Relaxed structures from a DFT study of these cases:
- interstitial Cl in TiAl (P4/mmm)
- a neutral Al vacancy in TiAl (P4/mmm)
- Cl trapped at a vacancy of Al in TiAl (P4/mmm)
- a neutral Ti vacancy in TiAl (P4/mmm)
- Cl trapped at a vacancy of Ti in TiAl (P4/mmm)
- Cl migration by the interstitial mechanism in TiAl (P4/mmm)

They can include metastable forms, forms that only their symmetry keeps from distorting, and reference structures, such as a clean host or a free molecule. Many lattices were held, and may come from another functional. Learned potentials proposed many of the starting structures, and made any amorphous part.

A supercell (48 Al, 1 Cl and 48 Ti atoms), relaxed in r2SCAN:
97
Lattice="0 11.2465 0 -11.2465 0 0 5.6233 5.6233 12.194" pbc="T T T"
Ti -5.619 5.626 0.018
Ti -2.817 5.627 0.018
Ti -5.618 8.429 0.018
Ti -2.816 8.429 0.018
Al -9.841 1.404 1.221
Al -7.014 1.406 1.97
Al -4.217 1.404 2.029
Al -1.421 1.403 1.97
Al -9.84 4.232 1.97
Al -7.044 4.202 2.034
Al -4.218 4.217 2.04
Al -1.391 4.201 2.034
Al -9.841 7.028 2.029
Al -7.029 7.027 2.04
Al -4.218 7.028 2.047
Al -1.407 7.029 2.04
Al -9.842 9.824 1.97
Al -4.217 9.839 2.04
Al -7.044 9.854 2.034
Al -1.392 9.854 2.035
Cl 1.407 12.651 3.362
Ti -5.599 2.811 4.079
Ti -2.833 2.811 4.078
Ti -8.434 5.646 4.079
Ti -5.624 5.621 4.056
Ti -2.81 5.619 4.055
Ti -0.002 5.645 4.079
Ti -8.434 8.412 4.078
Ti -5.626 8.435 4.055
Ti -2.813 8.433 4.056
Ti -0.003 8.411 4.079
Ti -5.6 11.243 4.079
Ti -2.834 11.243 4.079
Ti -8.324 2.921 4.237
Ti -0.108 2.92 4.239
Ti -8.325 11.136 4.239
Ti -0.109 11.136 4.237
Al -4.217 4.235 6.127
Al 1.407 4.248 6.124
Al -6.984 4.261 6.146
Al -1.45 4.26 6.146
Al -7.01 7.028 6.127
Al -4.218 7.027 6.124
Al -1.426 7.027 6.127
Al 1.405 7.028 6.119
Al -6.985 9.795 6.147
Al -4.218 9.819 6.127
Al -1.451 9.794 6.146
Al 1.405 9.808 6.124
Al -6.997 12.652 6.124
Al -4.217 12.651 6.119
Al -1.437 12.65 6.124
Al 1.406 12.652 6.204
Ti 0.003 5.629 8.149
Ti 2.808 5.63 8.149
Ti 0.003 8.426 8.149
Ti 2.808 8.427 8.149
Ti -5.616 11.248 8.149
Ti -2.819 11.248 8.149
Ti -0.009 11.236 8.115
Ti 2.82 11.238 8.115
Ti -5.615 14.054 8.149
Ti -2.818 14.054 8.15
Ti -0.007 14.065 8.115
Ti 2.822 14.067 8.116
Ti -5.621 5.624 8.197
Ti -2.814 5.622 8.199
Ti -5.623 8.431 8.199
Ti -2.815 8.43 8.197
Al -1.366 9.879 10.137
Al 4.177 9.88 10.138
Al -1.365 15.422 10.138
Al 4.178 15.423 10.137
Al -4.218 7.027 10.228
Al -1.368 7.028 10.161
Al 1.405 7.028 10.151
Al 4.179 7.027 10.161
Al -4.217 9.877 10.161
Al 1.404 9.862 10.15
Al -1.383 12.649 10.15
Al -4.217 12.651 10.151
Al 1.406 12.651 10.153
Al 4.196 12.652 10.15
Al -4.219 15.425 10.161
Al 1.407 15.441 10.15
Ti -2.71 8.535 12.085
Ti 5.522 8.534 12.084
Ti -2.711 16.767 12.084
Ti 5.521 16.766 12.085
Ti 0.04 8.448 12.176
Ti 2.771 8.449 12.176
Ti -2.797 11.285 12.176
Ti 5.608 11.285 12.176
Ti -2.796 14.017 12.176
Ti 5.609 14.016 12.175
Ti 0.04 16.853 12.176
Ti 2.771 16.854 12.175

A supercell (47 Al, 1 Cl and 48 Ti atoms), relaxed in r2SCAN:
96
Lattice="0 11.2465 0 -11.2465 0 0 5.6233 5.6233 12.194" pbc="T T T"
Ti -8.433 5.625 0.013
Ti -5.624 5.624 0.014
Ti -8.434 8.433 0.014
Ti -5.626 8.432 0.013
Al -9.754 1.407 2.005
Al -7.03 1.405 2.018
Al -4.305 1.403 2.006
Al -9.862 4.195 2.027
Al -7.029 4.204 2.027
Al -4.196 4.195 2.027
Al -1.404 4.304 2.005
Al -9.854 7.029 2.027
Al -7.029 7.029 2.034
Al -4.205 7.028 2.027
Al -1.406 7.028 2.018
Al -1.409 9.751 2.006
Al -9.863 9.862 2.027
Al -7.03 9.853 2.028
Al -4.197 9.861 2.027
Cl -1.407 1.403 2.81
Ti -8.439 5.619 4.042
Ti -5.62 5.618 4.042
Ti -8.439 8.438 4.042
Ti -5.621 8.437 4.042
Ti -8.427 2.811 4.078
Ti -5.632 2.811 4.078
Ti -2.851 2.85 4.147
Ti 0.04 2.851 4.144
Ti -2.813 5.63 4.078
Ti -0.001 5.631 4.078
Ti -2.812 8.424 4.078
Ti 0 8.425 4.078
Ti -8.428 11.245 4.078
Ti -5.633 11.245 4.078
Ti -2.853 11.204 4.146
Ti 0.038 11.206 4.148
Al -7.03 4.228 6.102
Al -4.235 4.234 6.112
Al -1.406 4.225 6.102
Al 1.423 4.234 6.113
Al -7.029 7.029 6.094
Al -4.229 7.029 6.102
Al -1.406 7.028 6.103
Al 1.417 7.028 6.102
Al -7.029 9.829 6.102
Al -4.235 9.823 6.113
Al -1.406 9.832 6.102
Al 1.423 9.823 6.112
Al -7.029 12.652 6.103
Al -4.226 12.652 6.102
Al -1.406 12.652 6.134
Al 1.414 12.652 6.102
Ti -2.812 5.626 8.13
Ti -0.001 5.626 8.13
Ti -2.81 8.432 8.13
Ti 0 8.432 8.13
Ti -5.626 11.248 8.13
Ti -2.814 11.243 8.117
Ti 0.004 11.243 8.115
Ti 2.815 11.246 8.13
Ti -5.626 14.059 8.13
Ti -2.815 14.062 8.115
Ti 0.003 14.061 8.117
Ti 2.814 14.057 8.13
Ti -5.626 5.625 8.153
Ti 2.814 5.625 8.153
Ti -5.625 8.432 8.153
Ti 2.814 8.432 8.153
Al -1.406 7.028 10.146
Al -4.204 9.853 10.149
Al 4.217 12.652 10.146
Al -4.205 7.029 10.152
Al 1.393 7.028 10.153
Al 4.217 7.028 10.176
Al -1.406 9.85 10.153
Al 1.394 9.852 10.15
Al 4.218 9.853 10.152
Al -4.208 12.652 10.153
Al -1.406 12.652 10.155
Al 1.396 12.652 10.153
Al -4.206 15.452 10.15
Al -1.406 15.454 10.153
Al 1.393 15.45 10.15
Al 4.217 15.451 10.153
Ti -5.604 5.603 12.121
Ti 2.789 5.601 12.12
Ti -5.601 8.457 12.119
Ti 2.792 8.454 12.12
Ti -2.805 5.617 12.161
Ti -0.009 5.616 12.161
Ti -2.803 8.44 12.161
Ti -0.007 8.439 12.161
Ti -5.617 11.255 12.161
Ti 2.806 11.253 12.161
Ti 2.805 14.049 12.161
Ti -5.619 14.051 12.161

A supercell (48 Al, 1 Cl and 47 Ti atoms), relaxed in r2SCAN:
96
Lattice="0 11.2465 0 -11.2465 0 0 5.6233 5.6233 12.194" pbc="T T T"
Ti -8.662 0.001 0
Ti -5.623 0 0
Ti -2.584 0 -0.001
Ti -0.001 2.585 0.001
Ti -8.434 2.812 -0.001
Ti -5.625 2.822 0
Ti -2.813 2.813 -0.001
Ti -8.425 5.621 0.001
Ti -5.623 5.623 -0.001
Ti -2.822 5.624 0
Ti 0 5.623 0
Ti -8.434 8.433 0
Ti -5.622 8.424 0
Ti -2.813 8.433 0
Ti 0 8.66 -0.001
Al -7.038 1.396 2.016
Al -4.208 1.396 2.017
Al -9.851 4.208 2.017
Al -7.032 4.214 2.03
Al -4.214 4.214 2.03
Al -1.397 4.208 2.017
Al -9.85 7.037 2.017
Al -7.032 7.032 2.03
Al -4.215 7.032 2.03
Al -1.396 7.038 2.017
Al -7.038 9.849 2.017
Al -4.208 9.85 2.017
Al -9.789 1.458 2.14
Al -1.458 1.458 2.141
Al -9.788 9.787 2.14
Al -1.457 9.789 2.141
Ti -8.412 2.834 4.092
Ti -5.624 2.812 4.059
Ti -2.836 2.835 4.091
Ti 0 2.813 4.052
Ti -8.434 5.622 4.06
Ti -5.624 5.622 4.077
Ti -2.814 5.623 4.06
Ti -0.001 5.623 4.05
Ti -8.411 8.411 4.091
Ti -5.623 8.432 4.06
Ti -2.835 8.411 4.091
Ti 0 8.433 4.05
Ti -8.434 11.246 4.05
Ti -5.624 11.246 4.05
Ti -2.814 11.246 4.052
Ti 0 11.246 4.119
Al -7.029 4.217 6.1
Al -4.218 4.217 6.1
Al -1.399 4.225 6.097
Al 1.398 4.225 6.097
Al -7.029 7.028 6.1
Al -4.218 7.028 6.1
Al -1.399 7.021 6.097
Al 1.398 7.021 6.096
Al -7.022 9.848 6.097
Al -4.225 9.847 6.097
Al -1.405 9.84 6.094
Al 1.405 9.841 6.093
Al -7.021 12.644 6.097
Al -4.226 12.645 6.097
Al -1.405 12.652 6.094
Al 1.406 12.651 6.094
Ti -5.623 5.623 8.074
Ti -2.81 5.623 8.144
Ti 0 5.624 8.144
Ti 2.81 5.623 8.144
Ti -5.623 8.436 8.143
Ti -0.001 8.437 8.133
Ti -2.788 8.458 8.102
Ti 2.787 8.459 8.102
Ti -5.623 11.246 8.143
Ti -2.809 11.245 8.132
Ti 0.001 11.247 8.118
Ti 2.81 11.247 8.133
Ti -2.787 14.033 8.102
Ti 2.788 14.034 8.101
Ti -5.623 14.056 8.145
Ti 0.001 14.057 8.132
Al -4.165 7.081 10.052
Al 4.164 7.082 10.052
Al -4.165 15.41 10.051
Al 4.165 15.411 10.051
Al -1.415 7.019 10.177
Al 1.414 7.02 10.177
Al -4.227 9.832 10.177
Al -1.409 9.837 10.163
Al 1.409 9.837 10.164
Al 4.226 9.832 10.177
Al -4.226 12.66 10.177
Al -1.409 12.655 10.164
Al 1.409 12.655 10.163
Al 4.227 12.66 10.177
Al -1.414 15.472 10.177
Al 1.414 15.473 10.177
Cl 5.621 5.625 12.188

A supercell (48 Al, 1 Cl and 47 Ti atoms), relaxed in r2SCAN:
96
Lattice="0 11.2465 0 -11.2465 0 0 5.6233 5.6233 12.194" pbc="T T T"
Ti -8.421 5.629 0.011
Ti -5.621 5.619 0.008
Ti -8.431 8.429 0.014
Ti -5.63 8.419 0.01
Al -9.735 1.437 2.021
Al -7.028 1.407 2.006
Al -4.296 1.391 1.991
Al -9.859 4.2 2.016
Al -7.023 4.206 2.031
Al -4.195 4.192 2.028
Al -1.393 4.295 1.99
Al -9.854 7.039 2.017
Al -7.028 7.026 2.037
Al -4.208 7.021 2.031
Al -1.408 7.026 2.006
Al -1.438 9.734 2.022
Al -9.864 9.862 2.045
Al -7.041 9.852 2.017
Al -4.201 9.858 2.016
Cl -1.375 1.374 2.81
Ti -8.444 5.619 4.041
Ti -5.621 8.442 4.041
Ti -0.008 8.449 4.042
Ti -8.45 11.252 4.042
Ti -8.407 2.821 4.094
Ti -5.618 2.804 4.073
Ti -2.833 2.832 4.133
Ti 0.056 2.855 4.127
Ti -5.62 5.617 4.077
Ti -2.807 5.616 4.072
Ti 0 5.639 4.062
Ti -8.431 8.428 4.055
Ti -2.823 8.406 4.094
Ti -5.641 11.244 4.062
Ti -2.856 11.188 4.13
Ti 0.03 11.215 4.203
Al -7.033 4.218 6.099
Al -4.219 4.217 6.104
Al -1.398 4.225 6.098
Al 1.416 4.241 6.113
Al -7.039 7.037 6.092
Al -4.22 7.031 6.1
Al -1.4 7.021 6.102
Al 1.405 7.027 6.101
Al -7.028 9.839 6.102
Al -4.243 9.829 6.114
Al -1.411 9.824 6.105
Al 1.425 9.82 6.113
Al -7.023 12.644 6.102
Al -4.227 12.643 6.098
Al -1.408 12.655 6.137
Al 1.421 12.656 6.105
Ti -5.629 5.627 8.059
Ti -2.829 5.62 8.148
Ti -2.801 8.44 8.117
Ti -0.001 8.425 8.141
Ti 2.803 8.442 8.139
Ti -2.818 11.244 8.122
Ti 0.007 11.239 8.099
Ti 2.82 11.247 8.141
Ti 2.806 14.046 8.116
Ti -5.621 14.073 8.148
Ti -2.805 14.051 8.11
Ti 0.002 14.064 8.123
Ti -0.006 5.625 8.153
Ti 2.822 5.623 8.165
Ti -5.624 8.423 8.166
Ti -5.626 11.251 8.153
Al -4.211 7.029 10.133
Al 1.398 9.846 10.148
Al -1.403 9.851 10.149
Al 1.394 12.647 10.15
Al -4.223 15.468 10.138
Al 4.216 15.455 10.133
Al -1.419 7.024 10.159
Al 1.403 7.018 10.164
Al 4.22 7.025 10.155
Al -4.204 9.848 10.158
Al 4.226 9.842 10.164
Al -4.211 12.668 10.166
Al -1.407 12.652 10.154
Al 4.221 12.664 10.159
Al 1.397 15.449 10.158
Al -1.423 15.456 10.166
Ti -5.585 8.404 12.133
Ti 2.787 8.458 12.124
Ti 2.841 16.83 12.132
Ti -2.891 5.627 12.178
Ti -0.023 5.61 12.152
Al 5.597 5.648 12.176
Ti 0 8.444 12.159
Ti -2.784 8.461 12.157
Ti 2.801 11.244 12.159
Ti -5.612 11.268 12.153
Ti 2.785 14.03 12.157
Ti -5.629 14.136 12.178
